Computed values

Crystal	Space group	Case	Method	Remark	E_surf [J m-2]	observed
RuRhO₄	#14	(001) facet, film 5.1 angstroms in thickness	MACE-MPA-0 (machine-learned potential)	-	1.17	-
NaCl-type caesium iodide	-	(110) facet, film 8.1 angstroms in thickness	PET-OMAD-S (machine-learned potential)	-	0.13	-
InGaP₂	#31	(100) facet, film 4.0 angstroms in thickness	DFT (PBE)	doubtful: it includes the strain energy of another functional's geometry	0.47	-
bcc Fe	Im-3m	(111) surface, 7.2 Å film	DFT (PBE)	doubtful: it includes the strain energy of another functional's geometry	2.96	Fe (Im-3m): mean surface energy = 1.95 J/m² (in ultra high vacuum or helium)
MgTaNbO₆	#113	(100) facet, film 9.5 angstroms in thickness	DFT (PBE)	doubtful: it includes the strain energy of another functional's geometry	0.98	-
Sn₂CGe	#160	(11-20) facet, film 6.0 angstroms in thickness	DFT (PBEsol)	doubtful: it includes the strain energy of another functional's geometry	0.45	-
hcp elemental rhodium	#194	(0001) facet, film 6.5 angstroms in thickness	MACE-MPA-0 (machine-learned potential)	-	1.75	-
KInS2	I-42d	(110) surface, 5.1 Å film	DFT (PBE)	doubtful: it includes the strain energy of another functional's geometry	0.17	-
Pd (palladium)	-	(110) facet, film 12.3 angstroms in thickness	DFT (PBEsol)	-	1.99	Pd (fcc, Fm-3m): mean surface energy = 2.1 J/m²
Ga2AlAs3	Cmc21	(010) surface, 10.4 Å film	PET-OMAD-S (machine-learned potential)	-	0.56	-
δ′-niobium(III) nitride	-	(10-10) facet, film 7.7 angstroms in thickness	DFT (PBEsol)	-	2.52	-
lautite (CuAsS)	#62	(010) facet, film 5.6 angstroms in thickness	rSCAN	doubtful: it includes the strain energy of another functional's geometry	0.52	-
LiAg	I41/amd	(001) surface, 9.1 Å film	PBE+D4	doubtful: it includes the strain energy of another functional's geometry	0.89	-
LaTaO₄ (lanthanum orthotantalate)	#36	(010) facet, film 7.3 angstroms in thickness	DFT (PBEsol)	-	0.73	-
Mg₂ZnO₃	#12	(010) facet, film 9.1 angstroms in thickness	DFT (PBE)	-	1.76	-
SrCdSbF	P4/nmm	(100) surface, 8.9 Å film	PBE+D3(BJ)	doubtful: it includes the strain energy of another functional's geometry	0.76	-
ScAl₃N₄	#8	(010) facet, film 8.1 angstroms in thickness	SevenNet-l3i5+D3(BJ) (machine-learned potential)	-	2.11	-
ZrTiCu₂	#123	(110) facet, film 4.4 angstroms in thickness	DFT (PBE)	-	1.67	-
HfTiN2	Pmmn	(010) surface, 8.8 Å film	DFT (PBEsol)	doubtful: it includes the strain energy of another functional's geometry	1.67	-
FeTeS	#31	(010) facet, film 4.9 angstroms in thickness	DFT (PBEsol)	doubtful: it includes the strain energy of another functional's geometry	1.38	-
TiHfCN	R3m	(11-20) surface, 4.7 Å film	DFT (PBEsol)	-	3.54	-
CoNiGeSi	#99	(110) facet, film 4.4 angstroms in thickness	optB88-vdW	doubtful: it includes the strain energy of another functional's geometry	1.17	-
CsReN₂F₂	#15	(001) facet, film 9.2 angstroms in thickness	DFT (PBEsol)	-	0.14	-
CrTaO₄ (chromium(III) tantalate)	#65	(010) facet, film 9.8 angstroms in thickness	DFT (PBEsol)	-	0.69	-